* davemaoite (monocalcium silicate) (#221), P = 6 GPa: HSE06 hybrid DFT theoretical band-gap energy 6.2 eV
* orthorhombic C2N2O3 (#62): DD-RSH-CAM theoretical band-gap energy 7.2 eV
* trigonal NbCr2Te6 (#162): DFT-LDA (remark: not the ground state) net magnetic moment μ 0.5 μ_B/atom
* tetragonal Zn2CuRu (#131): GGA-PBEsol net magnetic moment μ 0.1 μ_B/atom